Computed values

Task: estimate the rVV10 result for the neutral Cu interstitial in AsNbO<sub>4</sub> [P-1, No. 2] (calculated in a cell of 36 atoms).
Answer: calculated largest E<sub>g</sub> near the Fermi energy 1.989 eV and calculated energy gap between occupied and unoccupied states 0.000 eV

Q: What does HSE06 give for a F substitutional on O in AuO [I4<sub>1</sub>/a, No. 88] (on 1 of 16 sublattice sites)?
A: The calculated largest E<sub>g</sub> near the Fermi energy is 0.784 eV.

Task: estimate the LDA result for an I substitutional on S (site 2 of 3) in ordered Sb<sub>2</sub>S<sub>1.5</sub>Se<sub>0.5</sub>Te [R3m, No. 160] (doped with 4.76% iodine).
Answer: calculated largest E<sub>g</sub> near the Fermi energy 0.385 eV and calculated energy gap between occupied and unoccupied states 0.000 eV

Task: estimate the HSEsol result for a neutral Ta-on-Al antisite (site 2 of 2) in ordered AlTa<sub>0.5</sub>Nb<sub>0.5</sub>O<sub>4</sub> [C2, No. 5] (calculated in a cell of 24 atoms).
Answer: calculated largest E<sub>g</sub> near the Fermi energy 2.867 eV, calculated energy gap between occupied and unoccupied states 0.751 eV, total magnetization of the cell 2 μ_B and maximum spin magnetic moment on a single atom 0.757 μ_B

Task: estimate the HISS+SOC result for AgInSe2 [R-3m].
Answer: calculated largest E<sub>g</sub> near the Fermi energy 0.656 eV and calculated energy gap between occupied and unoccupied states 0.656 eV
When AgInSe2 (chalcopyrite, I-42d) is measured, the band gap is 1.24 eV (300 K).

Q: What does LC-ωPBE give for S<sub>3</sub>SeSnZr [P3m1, No. 156]?
A: The calculated largest E<sub>g</sub> near the Fermi energy is 6.246 eV and the calculated energy gap between occupied and unoccupied states is 6.246 eV.

Q: What does PBEsol give for a Hg substitutional on Zn (site 1 of 2) in CdS<sub>3</sub>Zn<sub>2</sub> [R3m, No. 160] (on 1 of 8 sublattice sites)?
A: The calculated largest E<sub>g</sub> near the Fermi energy is 1.255 eV and the calculated energy gap between occupied and unoccupied states is 1.255 eV.

Q: What does GW (G₀W₀@r2SCAN) give for a Pt substitutional on Mn in magnesium manganese(III) oxide [Fddd, No. 70] (on 1 of 8 sublattice sites)?
A: The calculated largest E<sub>g</sub> near the Fermi energy is 2.292 eV and the calculated energy gap between occupied and unoccupied states is 2.292 eV.

Task: estimate the PBEsol result for a neutral Al-on-In antisite (site 2 of 3) in AlIn<sub>2</sub>P<sub>3</sub> [C222, No. 21] (calculated in a cell of 48 atoms).
Answer: calculated largest E<sub>g</sub> near the Fermi energy 1.382 eV and calculated energy gap between occupied and unoccupied states 1.382 eV

Task: estimate the r2SCANh result for InNa<sub>3</sub>Sb<sub>2</sub> [P2<sub>1</sub>/c, No. 14].
Answer: calculated largest E<sub>g</sub> near the Fermi energy 1.109 eV and calculated energy gap between occupied and unoccupied states 1.109 eV

Task: estimate the HSE06+D3(BJ) result for an I substitutional on Se (site 3 of 6) in HfPt<sub>4</sub>S<sub>4</sub>Se<sub>6</sub> [Cm, No. 8] (on 1 of 12 sublattice sites).
Answer: calculated largest E<sub>g</sub> near the Fermi energy 0.236 eV and calculated energy gap between occupied and unoccupied states 0.000 eV

Q: What does vdW-DF3-opt2 give for the neutral K vacancy in Br<sub>2</sub>ClIn<sub>2</sub>K [I4/mmm, No. 139] (calculated in a cell of 30 atoms)?
A: The calculated largest E<sub>g</sub> near the Fermi energy is 1.671 eV and the calculated energy gap between occupied and unoccupied states is 0.000 eV.